* monoclinic Ag₂CdSiSe₂Te₂ in C2, #5: HISS+SOC electron band mass 0.14 m_0